First-principles data

compound	system	theory	remark	core-level Co 2p3/2 binding-energy shift (relative to the substrate's own line) [eV]	initial-state part of the Co 2p3/2 shift (relative to the substrate's own line) [eV]	final-state (screening) part of the Co 2p3/2 shift (relative to the substrate's own line) [eV]
bare Co(0001) slab	surface Co atom (bonded to 9 Co, and to 2 C of the adsorbate; 0.1 Å above the adsorbate-free surface's top heavy atom; one of 2 alike) beside intact adsorbed Pt(MeCp)Me3, coverage 1.19 per nm²	r2SCAN ΔSCF on r2SCAN+rVV10 geometries	its lab check passed, but had no case like this; at best metastable, as a reacted form is lower; about the mean of a spin-split line	-0.15	-0.22	0.07